DFT results

PET-MAD-S 1.6 (machine-learned potential) predicts that Cd5Hg2Te7 [R3m] (+3% biaxial strain in the (0001) plane) has a mean atomic volume of 37 Å³ per atom.

DD-RSH-CAM gives C12H4Cl4S4 [No. 14] (at a pressure of 1 GPa) a computed VBM–CBM gap of 4.3 eV.

DFT-PBEsol gives GaBN2 [No. 115] (under uniaxial strain of +2% in the [110] direction, other dimensions fixed) (remark: doubtful: the result may have an error that comes from the set-up or the analysis) a hole conductivity effective mass (directional harmonic mean) of 0.550 m_e.

hybrid DFT (HSE06) gives FeRuGa [No. 1] a computed VBM–CBM gap of 0.0 eV.

MACE-MPA-0+D3(BJ) (machine-learned potential) gives C6H11NO2 [Pna21] (at 4 GPa) a mean atomic volume of 7 Å³ per atom.

N12 gives Ti2Co3Ag2 [No. 160] (remark: doubtful: it includes the strain energy of another functional's geometry) a formation energy from the elements of 0.2 eV/atom.

RPA@r2SCAN gives H5NCl2 [No. 44] (remark: doubtful: it includes the strain energy of another functional's geometry) a formation energy from the elements of -0.6 eV/atom.

TPSSh gives CuNCO [No. 11] ((001) biaxial strain, ε = -1.5%) a computed VBM–CBM gap of 3.9 eV.

EAM (force field) predicts that Pt4Cu3 [No. 139] has a mean atomic volume of 13 Å³ per atom.

WC gives 4H-ZnS ((11-20) biaxial strain, ε = +1%) a computed lowest direct bandgap of 1.778 eV. Measurements on unstrained ZnS (4H, P63mc) find a band gap of 3.85 eV.

DFT-PBEsol predicts that Pb3ZrTiRuO9 [No. 38] has a density of states within about 0.4 eV of the Fermi energy of 0.221 states/eV per atom, a spin polarization around the Fermi energy of -29.04 % and a maximum local spin moment of 1.065 Bohr magnetons.

hybrid DFT (HSE06) gives Cu3AgZn2Si2S8 [No. 5] an average of the 4 shortest interatomic distances from the S site of 2.316 Å.